crystal; case; method; highest occupied level of the slab (after the step, with any gaseous product gone, relative to vacuum) [eV]; lowest unoccupied level of the slab (after the step, with any gaseous product gone, relative to vacuum) [eV]; change in the cell's outward dipole (after the step, with any gaseous product gone, from the surface before the step) [e Å]
OH-terminated α-cristobalite SiO2(101) with 4.9 OH nm⁻² as single silanols; "reaction O-SiHMe(OEt)* + H2O → O-SiHMe(OH)* + EtOH (co-reactant's ligand exchange; following O-H* + SiHMe(OEt)2 → O-SiHMe(OEt)* + EtOH; the grafted Si is bonded to one O of the surface), periodic cell with a 1.63 nm² cross section"; r²SCAN+rVV10; -7.91; -1.48; -0.33